Calculated properties

Task: estimate the r2SCAN+D4 result for C10H6F6N2O2 (P-1, No. 2) (at 4 GPa).
Answer: direction-averaged hole mass mh (harmonic mean) 2.696 m_0

Q: What does r2SCAN meta-GGA give for Pb3Cd2Se5 (lead cadmium selenide) (R-3m, No. 166)?
A: The direction-averaged hole mass mh (harmonic mean) is 0.292 m_0.

Q: What does PET-MAD-S 1.6 (machine-learned potential) give for Ge2Te5 (C2/m, No. 12)?
A: The formation energy from the elements is 0.0 eV per atom.

Task: estimate the r2SCAN meta-GGA result for Ru5Co2Ni intermetallic (R-3m, No. 166).
Answer: V/N 13 A^3/atom

Task: estimate the GLLB-SC result for Al2TeS4 (C2/m, No. 12) (+3% shear strain between [010] and [100]).
Answer: conduction-band effective mass 0.49 m_0

Q: What does MGGAC give for Ti2TaC (P63/mmc) (at 5 GPa)?
A: The electronic density of states near the Fermi level (within about 0.2 eV) is 0.790 states/eV per atom.

Q: What does r2SCAN+D3(BJ) give for BaBiF6 (barium bismuth fluoride) (C2/m, No. 12)?
A: The electronic density of states near the Fermi level (within about 0.2 eV) is 0.449 states/eV per atom.

Task: estimate the v2-sregTM result for Fe3PdPtNi7 intermetallic (Pmmm, No. 47).
Answer: electronic density of states near the Fermi level (within about 0.4 eV) 0.841 states/eV per atom, spin polarization near the Fermi level -60.63 % and highest spin moment of any atom 3.069 Bohr magnetons

Q: What does vdW-DF-cx give for YSc3In2N6 (yttrium scandium indium nitride) (Amm2, No. 38) (remark: doubtful: it includes the strain energy of another functional's geometry)?
A: The formation energy from the elements is -1.5 eV per atom.

Q: What does r2SCAN meta-GGA give for In3Al5N7P (P3m1, No. 156)?
A: The electronic density of states near the Fermi level (within about 0.4 eV) is 0.115 states/eV per atom.

Task: estimate the r2SCAN meta-GGA result for Sc3Zr3MnSb2 (scandium zirconium manganese antimonide) (P-62m, No. 189) (at 2 GPa).
Answer: magnetization M 0.2 Bohr magnetons per atom

Q: What does BLYP give for PtIr4Al5 intermetallic (P4/m, No. 83)?
A: The calculated E_gap is 0.0 eV.

Q: What does GGA-PBEsol give for YC (Fm-3m)?
A: The electronic density of states near the Fermi level (within about 0.2 eV) is 0.799 states/eV per atom, the Fermi velocity averaged over the Fermi surface is 5.511 10⁵ m/s and the E − E(Cmcm) is 70.92 meV atom⁻¹.

Q: What does MACE-MPA-0 (machine-learned potential) give for Mg2Nb2O7 (magnesium niobium oxide) (C2/m, No. 12)?
A: The G_VRH is 33.24 GPa, the E_VRH is 89.69 GPa, the isotropic Poisson ratio (VRH) is 0.349, the longitudinal wave velocity of the polycrystalline aggregate is 6.203 km s⁻¹, the polycrystalline transverse sound velocity is 2.987 km s⁻¹ and the elastic-constant Debye temperature TD is 414.4 K.

Task: estimate the MACE-MPA-0 (machine-learned potential) result for CdSc2CSn (P4/mmm, No. 123).
Answer: minimum optical phonon frequency ω_min at the Γ point (imaginary modes negative) -43.92 cm^-1

Task: estimate the LDA (VWN) result for cobalt arsenide (P63/mmc, No. 194).
Answer: electronic density of states near the Fermi level (within about 0.2 eV) 0.634 states/eV per atom and Fermi velocity averaged over the Fermi surface 4.810 10⁵ m/s

Q: What does PET-OMat-S (machine-learned potential) give for Ir6Cu3AlIn2 intermetallic (C2/m, No. 12)?
A: The incompressibility is 188 GPa.

Q: What does HSE06+D3(BJ) give for C2H4N2S2 (P21/c) (at 4 GPa) (remark: without LO-TO splitting)?
A: The top zone-centre optical mode is 3214 cm^-1.

Q: What does HSE06 hybrid DFT give for MgCu2F8 (I422)?
A: The calculated E_gap is 3.5 eV.

Task: estimate the r2SCAN meta-GGA result for SrHOCl (P63mc, No. 186) (+2.25% biaxial strain in the (11-20) plane).
Answer: calculated E_gap 5.6 eV

Q: What does r2SCAN meta-GGA give for ordered Hf0.5Zr0.5Ga (C2, No. 5) (-3% biaxial strain in the (100) plane)?
A: The electronic density of states near the Fermi level (within about 0.4 eV) is 0.528 states/eV per atom, the strain-induced change in total energy is 31.12 meV atom⁻¹ and the direction-averaged in-plane stress σip (positive for tension) is -8.849 GPa.

Task: estimate the GGA-PBEsol result for TaW2N3 (tantalum tungsten nitride) (R32, No. 155).
Answer: V/N 10 A^3/atom

Task: estimate the revTPSS result for W4SO7 (R3).
Answer: electronic density of states near the Fermi level (within about 0.4 eV) 0.476 states/eV per atom

Task: estimate the GGA-PBEsol result for Yb2AgAuIn4 intermetallic (Amm2, No. 38) (-3% uniaxial strain along [010]) (remark: doubtful: the average over energy may be far from the value at the Fermi level itself, and can even change the other way).
Answer: electronic density of states near the Fermi level (within about 0.2 eV) 1.990 states/eV per atom

Task: estimate the MACE-MPA-0 (machine-learned potential) result for TiWAs (titanium tungsten arsenide) (P-62m, No. 189).
Answer: minimum optical phonon frequency ω_min at the Γ point (imaginary modes negative) 85.45 cm^-1

Task: estimate the r2SCAN meta-GGA result for Pb2Hg3Se2Te3 (C2/m, No. 12).
Answer: ρ 8.804 g/cc, nearest-neighbor distance averaged over all atoms 2.892 Å, lattice parameter along the a axis 14.53 Å, unit-cell parameter b 4.373 Å, c-axis length 10.65 Å and lattice parameter β (conventional cell) 119.8 °

Q: What does GGA-PBEsol give for Mn2Ir2Co2GaSi (P-4m2, No. 115) (-0.75% biaxial strain in the (001) plane)?
A: The εzz (z normal to the (001) plane) is 1.118 %.

Task: estimate the HISS result for Ru6PtNi2 intermetallic (P-3m1, No. 164) (at 6 GPa).
Answer: electronic density of states near the Fermi level (within about 0.2 eV) 0.778 states/eV per atom

Task: estimate the GGA-PBEsol result for TiGeO4 (I41/amd).
Answer: G_VRH 78.25 GPa, E_VRH 209.8 GPa, second-order elastic constant C11 336.9 GPa, second-order elastic constant C12 133.0 GPa and second-order elastic constant C13 165.4 GPa

Q: What does PET-OMat-S+D3(BJ) (machine-learned potential) give for B4P3As (R3m, No. 160)?
A: The second-order elastic constant C44 is 132.1 GPa, the isotropic Poisson ratio (VRH) is 0.139, the Vickers hardness predicted by an empirical model is 21.73 GPa, the longitudinal wave velocity of the polycrystalline aggregate is 9.671 km s⁻¹, the polycrystalline transverse sound velocity is 6.262 km s⁻¹ and the elastic-constant Debye temperature TD is 894.9 K.

Q: What does GGA-PBEsol give for LuCuNiGe2 (lutetium copper nickel germanide) (I-4m2, No. 119)?
A: The 589 nm reflectivity is 44.90 %, the refractive index at a wavelength of 589 nm is 2.772, the k at 589 nm is 2.428, the refractive index at a wavelength of 193 nm is 1.608 and the k at 193 nm is 2.392.

Q: What does GGA-PBEsol give for inverse perovskite Yb3AlC (remark: without LO-TO splitting)?
A: The top zone-centre optical mode is 324 cm^-1.